Calculated properties

Calculations on Y2ZrZn3(10-10) [No. 164] (8.4 Å slab) with MGGAC yield a work function of 3.16 eV.